Simulation summary

## Cd₃O₂S in Cc, (010) surface, 5.7-Å-thick slab
DFT-PBEsol results
surface energy σ: 0.54 J m-2